Computed values

Crystal & Space group & System & Functional & Remark & Effective mass of electrons [m0] \\
\hline
Zr4S5Se3 & - & sheet, +0.8% biaxial strain in its plane & RPBE & - & 0.44 \\
ScAuF4 & R-3m, #166 & - & GGA-PBE & - & 0.70 \\
ordered Mg0.5Zn0.5WO4 & P2, #3 & under biaxial strain of +2% in the (001) plane & GGA-PBE & - & 1.50 \\
GeSO3 & P21/m, #11 & - & LDA & - & 0.78 \\
GeSi2N4 & Cc, #9 & under biaxial strain of +2% in the (001) plane & PBEsol+D3(BJ) & - & 0.42 \\
InSc2BN4 & Cm, #8 & - & GGA-PBEsol & - & 0.19 \\
CdLaScO4 & I4mm, #107 & - & r²SCAN & - & 0.70 \\
Hg2Ta2O7 & Fd-3m, #227 & - & GGA-PBE & - & 0.22 \\
ordered Ba0.5Ca0.5TiO3 & Amm2, #38 & using the BaSrTi2O6 cell parameters & WC & - & 0.67 \\
ordered W0.5Mo0.5O2 & Cm, #8 & - & PBE+D3(BJ) & doubtful & 0.64 \\
Na2MnZnSb2 & P-4m2, #115 & - & GGA-PBE & - & 0.22 \\
KBeN & Cmce & - & r²SCAN+D4 & - & 0.61 \\
Ba3SnTi2O9 & Amm2, #38 & - & r²SCAN & - & 0.86 \\
K2Te3 & Pnma & +2.4% shear strain between [010] and [001] & BLYP & - & 0.24 \\
ordered Sn0.5Ge0.5S & Pmn21, #31 & - & TPSS & - & 0.37 \\
ZnN4H8Br2 & C2/m, #12 & under biaxial strain of +2% in the (001) plane & LDA & - & 0.57 \\
Pb2SnO3 & P21/m, #11 & - & rev-vdW-DF2 & - & 0.32 \\
ScIn2BN4 & Pm, #6 & - & GGA-PBE & - & 0.19 \\
ordered W0.5Mo0.5O3 & - & sheet, uniaxially strained by +1.5% along a shortest lattice vector, transverse dimensions unchanged & rev-vdW-DF2 & - & 0.48 \\
ordered In0.75Ga0.25S & - & sheet, strained +0.5% along both in-plane axes & GGA-PBEsol & - & 0.23 \\
Ba2CaSn3O9 & Amm2, #38 & - & LAK & - & 0.21 \\
HfGeTiO6 & Imm2, #44 & - & r²SCAN & - & 0.68 \\
ordered Zr0.5Ti0.5O2 & Pc, #7 & -0.75% uniaxial deformation along [100] & GGA-PBEsol & doubtful & 1.82 \\
K4ZnAsP & R3m, #160 & -1.5% uniaxial deformation along [11-20] & GGA-PBEsol & - & 0.25 \\